DFT results

Compound, Symmetry, Case, Functional, Remark, Result
α-cristobalite SiO2(101) with 4.9 single Si-OH groups per nm², -, "reaction O-Hf(C5H5)(NMe2)2* + NH3 → O-Hf(C5H5)(NH2)(NMe2)* + HNMe2 (co-reactant's ligand exchange; following O-H* + HfCp(NMe2)3 → O-Hf(C5H5)(NMe2)2* + HNMe2; the grafted Hf is bonded to one O of the surface), 1.63 nm² surface cell", HSE06-D3(BJ)//r2SCAN+rVV10, r2SCAN+rVV10 missed its lab check on barriers; a higher saddle may lie on the way; a lower path may exist; other bonds change too, reverse barrier (from the adsorbed products) 0.80 eV
O vacancy with added 2 H near the interface of orthorhombic Hf0.5Zr0.5O2(100) on amorphous SiO2, -, located 0.3 Å inside the orthorhombic Hf0.5Zr0.5O2 layer from interface 1, r²SCAN, one site in one model; the passivant doesn't stay bonded at the defect; not checked against measurements, binding energy (positive if bound) relative to 2 free H atoms (Fermi level at the VBM of orthorhombic Hf0.5Zr0.5O2) 9.02 eV
a-InGaZnO4 cooled at a rate of 270 × 10¹² K/s, -, "O atom (bonded to 1 In, 2 Ga and 1 Zn; 3.96 Å from the defect) at interstitial H (charge +1; as a hydroxyl; nearest metals Zn at 2.5 Å, Zn at 2.5 Å, In at 2.7 Å, Ga at 3.0 Å and Ga at 3.0 Å)", LAK on r2SCAN geometries, such values missed their lab check; a learned potential made the glass, quadrupole coupling C_Q of ¹⁷O 2.04 MHz
"MFM capacitor at V = 0 (film: Pca21 ZrO2 (001), both electrodes: Ag (111))", -, "8 cation layers thick, fcc Ag strained to match the film, abrupt interfaces, single domain, polarization referenced to cubic fluorite", r2SCAN+rVV10, the same calculation in HSE06 missed its lab check; the electrode is strained by up to 5.3%, electron barrier (interface that the polarization points away from) 1.99 eV; electron barrier (interface that the polarization points toward) 1.91 eV; hole barrier (interface that the polarization points away from) 2.48 eV; hole barrier (interface that the polarization points toward) 2.57 eV
wurtzite ZnO(10-10) slab with 6.0 hydrogen atoms adsorbed per square nanometer of its initially bare face, -, "reaction 1/2 H2(g) → H(surface), 1.34 nm² surface cell", RPBE//r2SCAN+rVV10, not checked against measurements, mean reaction energy (from zero up to this coverage) -0.17 eV; mean reaction energy (from 4.5 per nm² up to this coverage) -0.19 eV
Ni2Si, Pnma, "carbon trapped by the nickel vacancy, energetically preferred Ni site, 3 Ni and 3 Si in the coordination shell of C", RPBE on rescaled r2SCAN geometries, not checked against measurements, "binding energy of interstitial C to the vacancy (positive if they attract, without zero-point energy) 0.28 eV; binding energy of interstitial C to the vacancy (positive if they attract, with zero-point energy from r2SCAN) 0.31 eV"
Hf(NMe2)4 adsorbed on amorphous HfO2 with 6.7 OH per nm², -, "undissociated, 0.84 molecules/nm²", r2SCAN+rVV10, "not checked against measurements; one small patch, and a learned potential made the glass; at best metastable, as a reacted form is lower in r2SCAN+rVV10; a bond of the surface opens", adsorption energy (negative if bound) -2.19 eV
gas-phase dissociative electron attachment e⁻ + MoCp(OH) → MoCp⁻ + OH, -, -, CCSD(T)//ωB97X-D3(BJ), not checked against measurements; some of this molecule's thresholds have a large triples correction, thermochemical threshold energy at 0 K 4.36 eV
gaseous Rh(C4H6), -, name: (butadiene)rhodium, r2SCAN-D4//ωB97X-D3(BJ), not checked against measurements, vertical ionization energy 6.44 eV; adiabatic ionization energy 6.16 eV; vertical electron affinity 0.53 eV
gaseous MoCpMe(CO), -, name: carbonyl(cyclopentadienyl)(methyl)molybdenum, ωB97M-V//ωB97X-D3(BJ), a ground state's spin is unsure, change in the cation's energy on relaxing from the neutral's geometry -0.85 eV; change in the anion's energy on relaxing from the neutral's geometry -0.20 eV
"F-adsorbed Ru(0001) (θ = 11.9 F/nm², initially adsorbate-free surface)", -, "reaction HF(g) → F(surface) + 1/2 H2(g), 0.76 nm² surface cell", r2SCAN+rVV10, this method missed its lab check, mean reaction energy (from zero up to this coverage) -0.35 eV
TiSi2, Fddd, interstitial nitrogen diffusion, RPBE on rescaled r2SCAN geometries, not checked against measurements, migration barrier for diffusion in three dimensions (without zero-point energy) 0.88 eV; migration barrier for diffusion in three dimensions (with zero-point energy from r2SCAN) 0.84 eV
prereaction complex for gas-phase formation of Al(CH3O)F2 and HF from AlF3 and CH3OH by protonolysis, -, calculated as a singlet, PW6B95-D3(BJ)//ωB97X-D3(BJ), not checked against measurements, enthalpy at 298 K relative to the separated reactants -138.7 kJ/mol
single copper adatom on Mo(110) whose surface layer is a quarter Ru, -, -, transition-state theory on PBEsol with r2SCAN+rVV10's prefactor, not checked against measurements; the added element's arrangement is assumed, rate per path of hopping in the easiest direction (25 °C) 430000 s⁻¹; rate per path of hopping in the easiest direction (100 °C) 9.1e+06 s⁻¹; rate per path of hopping in the easiest direction (250 °C) 3e+08 s⁻¹; rate per path of hopping in the easiest direction (400 °C) 2.1e+09 s⁻¹
non-crystalline In–Ga–Zn oxide with [In]:[Ga]:[Zn] = 1:3:6, -, "In atom (neighbours O at 2.09, 2.13, 2.14, 2.23 and 2.26 Å; nearest metal Zn at 3.26 Å; 2.48 Å from the defect) at an O vacancy (charge +1; the missing O was bonded to 1 In, 2 Ga and 1 Zn; nearest metals Ga at 1.7 Å, Zn at 1.9 Å, In at 2.5 Å, Ga at 2.7 Å and Ga at 3.0 Å)", r²SCAN, not checked against measurements; a learned potential made the glass; it may ionize in a larger cell; this method's Ga and In couplings were 30 to 70% too small in two measured radicals; the isotropic part lacks core polarization; this form is never the stable one in HSE06, isotropic ¹¹⁵In hyperfine coupling 490 MHz; principal ¹¹⁵In hyperfine value (smallest in size) 486 MHz; principal ¹¹⁵In hyperfine value (middle in size) 488 MHz; principal ¹¹⁵In hyperfine value (largest in size) 497 MHz
slab of Pca2_1 Hf0.5Zr0.5O2(001) in contact on both sides with the (001) surface of short-circuited tungsten electrodes, -, "8 cation planes thick, ordered alloy, bcc W strained to fit the film, abrupt single-domain model, polarization counted from cubic fluorite, planes counted from the interface that the polarization points away from", r2SCAN+rVV10, not checked against measurements; the electrode is strained by up to 5.2%, density of states at the Fermi level in cation plane 7 0.012 per eV per cation; density of states at the Fermi level in cation plane 8 0.23 per eV per cation
diamond cubic Si, Fd-3m, "H_i–Ag_Si, defect charge -1, Cs point symmetry", RPBE at r2SCAN's lattice, -, "bond length H-Si (at the defect, 64-site cell, one k-point) 1.559 Å"
pair of neutral Sr atoms in vacuum, -, "lowest-lying state found, central collision (b = 0), energy in the centre-of-mass frame", scalar-relativistic LDA, not checked against measurements, distance of closest approach (at 1 eV) 3.053 Å; distance of closest approach (at 3 eV) 2.363 Å; distance of closest approach (at 10 eV) 1.886 Å; distance of closest approach (at 30 eV) 1.541 Å; distance of closest approach (at 100 eV) 1.192 Å; distance of closest approach (at 300 eV) 0.901 Å
a-MgSiO3, -, "reaction Si-O + HF → Si-F + H-O of one molecule with one Si-O bond, one reaction site chosen for a low transition state: 1.59 Å bond, attacked Si 4-fold coordinated by O, leaving O linked to 1 Si and 2 Mg, making angles of 90° and 135° with the bond", r2SCAN+rVV10, this method missed its lab check on reaction energies; a learned potential made the glass; other bonds change too; the search is unsure in glasses with a metal; the attacked bond doesn't fully break; counted from a lower form of the glass, "free energy of reaction (each gas at 1 bar, 25 °C) 0.11 eV; free energy of reaction (each gas at 1 bar, 400 °C) 0.70 eV; free energy of reaction (each gas at 1 bar, 900 °C) 1.47 eV"
Re at the Mo(110)/α-quartz SiO2(0001) coincidence interface with O-terminated SiO2, -, "solute coverage 1 atom per 1.19 nm², 17:6 coincidence cell, 4.7° rotation, SiO2 strained -0.9% and -4.3%", RPBE, "not checked against measurements; an idealized interface, with no sites tried inside the SiO2; the partner has distorted", segregation energy from a substitutional site in bulk Mo (negative if bound) (most stable site) -0.14 eV
bare α-Al2O3(0001), -, "ordered monolayer of the sulfonic acid C18H38O3S (R-SO3H → RSO3* + H*, R = octadecyl, H* on a surface anion), 3.41 molecules per nm², 2 per cell", r2SCAN+rVV10 on rev-vdW-DF2 geometries, this kind of calculation missed its lab check; such changes were mostly too negative, "change in work function on coating (the step in the vacuum level, with no band bending) -0.05 eV"
β-phase Si3N4 (0001) surface with areal densities of 6.0 NH2/nm² and 6.0 NH/nm², -, "band of the antisymmetric N-H stretch of NH2 bonded to Si (one mode per cell) at the reacting site after the step Mo(CO)6 → Mo(CO)5* + CO, cell area 1.5 nm²", r2SCAN+rVV10, not checked against measurements; the product may have lower forms, "infrared intensity (per cell, field normal to the surface) 0.5 km/mol"
amorphous Ga-Zn-O with Ga:Zn = 1:5, -, "Zn atom (bonded to 4 O; 2.54 Å from the defect) at interstitial H (charge -1; as a hydroxyl; nearest metals Zn at 2.2 Å, Ga at 2.3 Å, Zn at 2.5 Å, Zn at 2.6 Å and Zn at 2.7 Å)", LAK on r2SCAN geometries, "such values missed their lab check; a learned potential made the glass; metals trap two of the electrons, and in HSE06 such forms are almost never as stable as charge +1; includes a lasting rearrangement of the glass", quadrupole coupling C_Q of ⁶⁷Zn -29.7 MHz